We ran harmonic transition-state theory on optB88-vdW//rev-vdW-DF2 on the reaction CHCHCHC* → CCHCHC* + H* on Ru(10-11) (remark: the same calculation in rev-vdW-DF2 missed its lab check on barriers) and found that its log10 k_f(200 °C) in s⁻¹ is 9.4, its log10 k_f(300 °C) in s⁻¹ is 10.1, its log10 k_f(400 °C) in s⁻¹ is 10.6 and its log10 of the backward rate constant in site⁻¹ s⁻¹ at 300 °C and unit coverages is 6.1.
When surface decomposition of CH3CH(CH3)NCCH3* to CH3C(CH3)NCCH3* + H* on the Si termination of CoSi2(111) is calculated with harmonic transition-state theory on optB88-vdW//rev-vdW-DF2 (remark: the same calculation in rev-vdW-DF2 missed its lab check on barriers), the log10 k_f(200 °C) in s⁻¹ is 0.8, the log10 k_f(300 °C) in s⁻¹ is 2.9, the log10 k_f(400 °C) in s⁻¹ is 4.3 and the log10 of the backward rate constant in site⁻¹ s⁻¹ at 300 °C and unit coverages is 7.1.
We ran harmonic transition-state theory on optB88-vdW//rev-vdW-DF2 on CH3C(C)O* + O* → CH2C(C)O* + OH* on Mo(110) (remark: the same calculation in rev-vdW-DF2 missed its lab check on barriers) and found that its log10 of the forward reaction rate per site in s⁻¹ at unit coverages and 200 °C is -2.5, its log10 of the forward reaction rate per site in s⁻¹ at unit coverages and 300 °C is 0.1, its log10 of the forward reaction rate per site in s⁻¹ at unit coverages and 400 °C is 1.9 and its log10 of the backward rate constant in site⁻¹ s⁻¹ at 300 °C and unit coverages is 8.4.
We ran harmonic transition-state theory on RPBE//rev-vdW-DF2 on the elementary step c-(CH(O)CHCHCHCHCH)* → C6H6* + O* over Rh(111) and found that its log10 k_f(200 °C) in s⁻¹ is 4.8, its log10 k_f(300 °C) in s⁻¹ is 6.2, its log10 k_f(400 °C) in s⁻¹ is 7.2 and its log10 of the backward rate constant in site⁻¹ s⁻¹ at 300 °C and unit coverages is -2.2.
We ran harmonic transition-state theory on RPBE//rev-vdW-DF2 on the breakup of surface-bound Al(CH3CH(CH2)CH3)Br into AlBr and CH3CH(CH2)CH3 adsorbates on aluminum-terminated gamma-TiAl(110) and found that its log10 k_f(200 °C) in s⁻¹ is 7.7, its log10 k_f(300 °C) in s⁻¹ is 8.5, its log10 k_f(400 °C) in s⁻¹ is 9.0 and its log10 of the backward rate constant in site⁻¹ s⁻¹ at 300 °C and unit coverages is 10.2.
We ran harmonic transition-state theory on RPBE//rev-vdW-DF2 on the reaction CH2OH* → HCHO* + H* on Sc/Si-terminated ScSi(010) (axes c < a < b) and found that its log10 k_f(200 °C) in s⁻¹ is 6.0, its log10 k_f(300 °C) in s⁻¹ is 7.1, its log10 k_f(400 °C) in s⁻¹ is 7.9 and its log10 of the backward rate constant in site⁻¹ s⁻¹ at 300 °C and unit coverages is -0.2.
When *CH2CH → *C2H2 + *H over Cu(111) is calculated with harmonic transition-state theory on optB88-vdW//rev-vdW-DF2 (remark: the same calculation in rev-vdW-DF2 missed its lab check on barriers), the log10 k_f(200 °C) in s⁻¹ is 3.8, the log10 k_f(300 °C) in s⁻¹ is 5.3, the log10 k_f(400 °C) in s⁻¹ is 6.4 and the log10 of the backward rate constant in site⁻¹ s⁻¹ at 300 °C and unit coverages is 6.0.
When the reaction NiO(Cp)* → Ni(Cp)* + O* on Ni(111) is calculated with harmonic transition-state theory on RPBE//rev-vdW-DF2, the log10 k_f(200 °C) in s⁻¹ is 13.0, the log10 k_f(300 °C) in s⁻¹ is 13.1, the log10 k_f(400 °C) in s⁻¹ is 13.1 and the log10 of the backward rate constant in site⁻¹ s⁻¹ at 300 °C and unit coverages is 6.3.
When the reaction Al(N(CH3)2)(Cp)* → Al(Cp)* + N(CH3)2* on Al-terminated Al3Ti(110) is calculated with harmonic transition-state theory on RPBE//rev-vdW-DF2, the log10 k_f(200 °C) in s⁻¹ is 5.1, the log10 k_f(300 °C) in s⁻¹ is 6.5, the log10 k_f(400 °C) in s⁻¹ is 7.6 and the log10 of the backward rate constant in site⁻¹ s⁻¹ at 300 °C and unit coverages is 5.7.
When the elementary step Sc(C2H5)Cl2* → ScCl2* + C2H5* on Al3Sc(111) with mixed Al/Sc termination is calculated with harmonic transition-state theory on RPBE//rev-vdW-DF2 (remark: a stray imaginary mode, so a lower structure may lie near), the log10 k_f(200 °C) in s⁻¹ is 6.7, the log10 k_f(300 °C) in s⁻¹ is 7.8, the log10 k_f(400 °C) in s⁻¹ is 8.6 and the log10 of the backward rate constant in site⁻¹ s⁻¹ at 300 °C and unit coverages is 9.3.
We ran harmonic transition-state theory on rev-vdW-DF2 on *CHCO → *CHC + *O over Co(0001) (remark: this method missed its lab check on barriers) and found that its log10 k_f(200 °C) in s⁻¹ is -2.4, its log10 k_f(300 °C) in s⁻¹ is 0.3, its log10 k_f(400 °C) in s⁻¹ is 2.1 and its log10 of the backward rate constant in site⁻¹ s⁻¹ at 300 °C and unit coverages is -3.1.
When dissociation of adsorbed HCHO into CH2* and O* on Si-terminated C54 TiSi2(111) is calculated with harmonic transition-state theory on optB88-vdW//rev-vdW-DF2 (remark: the same calculation in rev-vdW-DF2 missed its lab check on barriers), the log10 k_f(200 °C) in s⁻¹ is 7.8, the log10 k_f(300 °C) in s⁻¹ is 8.8, the log10 k_f(400 °C) in s⁻¹ is 9.4, the log10 of the backward rate constant in site⁻¹ s⁻¹ at 300 °C and unit coverages is -1.0 and the log10 of the reaction probability per incident gas molecule at 300 °C is 0.0.
We ran harmonic transition-state theory on r2SCAN+rVV10//rev-vdW-DF2 on the decomposition of surface-bound Al(C2H5)2F to surface-bound Al(C2H5)F and C2H5 on aluminum-terminated RuAl(100) (remark: the same calculation in rev-vdW-DF2 missed its lab check on barriers) and found that its log10 k_f(200 °C) in s⁻¹ is 0.0, its log10 k_f(300 °C) in s⁻¹ is 2.3, its log10 k_f(400 °C) in s⁻¹ is 3.8, its log10 of the backward rate constant in site⁻¹ s⁻¹ at 300 °C and unit coverages is 7.2 and its log10 of the reaction probability per incident gas molecule at 300 °C is 0.0.
When scission of surface-bound COH into surface-bound OH and a carbon adatom on Ir(111) is calculated with harmonic transition-state theory on r2SCAN+rVV10//rev-vdW-DF2 (remark: the same calculation in rev-vdW-DF2 missed its lab check on barriers), the log10 k_f(200 °C) in s⁻¹ is -5.3, the log10 k_f(300 °C) in s⁻¹ is -2.2, the log10 k_f(400 °C) in s⁻¹ is 0.0 and the log10 of the backward rate constant in site⁻¹ s⁻¹ at 300 °C and unit coverages is 4.2.
When the reaction COH* → OH* + C* on Si-terminated hexagonal MoSi2(10-11) is calculated with harmonic transition-state theory on r2SCAN+rVV10//rev-vdW-DF2 (remark: the same calculation in rev-vdW-DF2 missed its lab check on barriers), the log10 k_f(200 °C) in s⁻¹ is 5.6, the log10 k_f(300 °C) in s⁻¹ is 6.8, the log10 k_f(400 °C) in s⁻¹ is 7.6 and the log10 of the backward rate constant in site⁻¹ s⁻¹ at 300 °C and unit coverages is -8.4.
We ran harmonic transition-state theory on RPBE//rev-vdW-DF2 on the reaction TaCp2* → Ta(cyclo[CCHCHCHCH])(Cp)* + H* on Si-terminated TaSi2(10-12) (remark: the surface itself rearranges) and found that its log10 k_f(200 °C) in s⁻¹ is 7.6, its log10 k_f(300 °C) in s⁻¹ is 8.5, its log10 k_f(400 °C) in s⁻¹ is 9.1 and its log10 of the backward rate constant in site⁻¹ s⁻¹ at 300 °C and unit coverages is 1.4.
When the reaction SiBr3I* → SiBr3* + I* on Si-terminated ZrSi2(021) (axes c < a < b) is calculated with harmonic transition-state theory on optB88-vdW//rev-vdW-DF2 (remark: the same calculation in rev-vdW-DF2 missed its lab check on barriers; the saddle is mainly another motion than the bond's breaking), the log10 k_f(200 °C) in s⁻¹ is 11.5, the log10 k_f(300 °C) in s⁻¹ is 11.7, the log10 k_f(400 °C) in s⁻¹ is 11.8, the log10 of the backward rate constant in site⁻¹ s⁻¹ at 300 °C and unit coverages is -3.4 and the log10 of the reaction probability per incident gas molecule at 300 °C is 0.0.
When the reaction SiI* + H* → HI* + Si* on Si-terminated Mo3Si(110) is calculated with harmonic transition-state theory on rev-vdW-DF2 (remark: this method missed its lab check on barriers; the path may rise further; only an estimate, as no saddle converged), the log10 of the forward reaction rate per site in s⁻¹ at unit coverages and 200 °C is -0.1, the log10 of the forward reaction rate per site in s⁻¹ at unit coverages and 300 °C is 2.4, the log10 of the forward reaction rate per site in s⁻¹ at unit coverages and 400 °C is 4.1 and the log10 of the backward rate constant in site⁻¹ s⁻¹ at 300 °C and unit coverages is 6.2.
When the reaction HCO* → CH* + O* on N/Ti-terminated TiN(100) is calculated with harmonic transition-state theory on RPBE//rev-vdW-DF2, the log10 k_f(200 °C) in s⁻¹ is 5.3, the log10 k_f(300 °C) in s⁻¹ is 6.6, the log10 k_f(400 °C) in s⁻¹ is 7.5 and the log10 of the backward rate constant in site⁻¹ s⁻¹ at 300 °C and unit coverages is 4.0.
We ran harmonic transition-state theory on rev-vdW-DF2 on the reaction (CH3)3CNH2* → (CH3)3CNH* + H* on Si-terminated tetragonal WSi2(112) (remark: this method missed its lab check on barriers) and found that its log10 k_f(200 °C) in s⁻¹ is 4.4, its log10 k_f(300 °C) in s⁻¹ is 5.9, its log10 k_f(400 °C) in s⁻¹ is 7.0, its log10 of the backward rate constant in site⁻¹ s⁻¹ at 300 °C and unit coverages is 0.3 and its log10 of the reaction probability per incident gas molecule at 300 °C is -0.2.
When the reaction CH3CH* → CH3* + CH* on Si-terminated MnP-type RhSi(011) (axes b < a < c) is calculated with harmonic transition-state theory on optB88-vdW//rev-vdW-DF2 (remark: the same calculation in rev-vdW-DF2 missed its lab check on barriers), the log10 k_f(200 °C) in s⁻¹ is -8.2, the log10 k_f(300 °C) in s⁻¹ is -4.5, the log10 k_f(400 °C) in s⁻¹ is -1.8 and the log10 of the backward rate constant in site⁻¹ s⁻¹ at 300 °C and unit coverages is -2.6.
We ran harmonic transition-state theory on rev-vdW-DF2 on the Ru(CO)4_ads → Ru(CO)3_ads + CO_ads step on the Ru/Si-terminated surface of CsCl-type RuSi(110) (remark: this method missed its lab check on barriers; an earlier saddle may be higher; it probably has a faster way to split; no saddle was found on the path) and found that its log10 k_f(200 °C) in s⁻¹ is 9.9, its log10 k_f(300 °C) in s⁻¹ is 10.6, its log10 k_f(400 °C) in s⁻¹ is 11.0, its log10 of the backward rate constant in site⁻¹ s⁻¹ at 300 °C and unit coverages is 6.9 and its log10 of the reaction probability per incident gas molecule at 300 °C is 0.0.
We ran harmonic transition-state theory on rev-vdW-DF2 on SiHI2* → SiHI* + I* on Co/Si-terminated CoSi(100) (remark: this method missed its lab check on barriers) and found that its log10 k_f(200 °C) in s⁻¹ is 11.8, its log10 k_f(300 °C) in s⁻¹ is 11.9 and its log10 k_f(400 °C) in s⁻¹ is 12.0.
We ran harmonic transition-state theory on rev-vdW-DF2 on Ta(NH2)Cl(a) + H(a) → Ta(NH2)(a) + HCl(a) on an ε-TaN(10-11) slab terminated by N atoms (remark: this method missed its lab check on barriers; freeing the products takes more than this barrier; only an estimate, as no saddle converged; a reactant or product has no intact minimum) and found that its log10 of the forward reaction rate per site in s⁻¹ at unit coverages and 200 °C is -18.7, its log10 of the forward reaction rate per site in s⁻¹ at unit coverages and 300 °C is -13.1 and its log10 of the forward reaction rate per site in s⁻¹ at unit coverages and 400 °C is -9.1.